Simulation summary

cesium fluorosulfate (No. 14) / r²SCAN+rVV10 / net magnetic moment μ 0.00 μ_B/atom
SrBi2Te4 (R-3m), temperature: 600, bands: hse06, doping: 19 / Boltzmann transport with scattering in proportion to the density of states (r²SCAN's bands fitted to HSE06's, with spin-orbit coupling) / Seebeck coefficient α at 600 K for 10¹⁹ cm⁻³ electron doping with relaxation time τ ∝ 1/DOS -130 μV K⁻¹ / Seebeck coefficient at 600 K and a hole concentration of 10¹⁹ cm⁻³ (scattering rate proportional to the DOS) 99 μV K⁻¹
1T-platinum diselenide / HSE06+D3 / computed bandgap 0.00 eV [measured: PtSe2 (1T, P-3m1): band gap = 0.62 eV (film, bilayer, scanning tunneling spectroscopy)]
Y4Pd3Ga16 (P4/mmm), (101) surface / GGA-PBEsol / work function φ 4.15 eV
Fe₁₃Si₂(001) slab (No. 2) / r²SCAN / surface energy 2.44 J m-2
platinum digermanide(111) slab (No. 225) / r²SCAN / work function φ 4.41 eV
V₃K₃O₈ (No. 164) / Meep, on r²SCAN+U with the gap of HSE06 / wire grid polarizer contrast ratio at 365 nm 0.3 dB / optical transmission through the wire-grid polarizer (WGP) at 365 nm 96 %
α-gallium telluride / r²SCAN+rVV10 / computed bandgap 1.31 eV [measured: band gap = 1.7 eV (monoclinic)]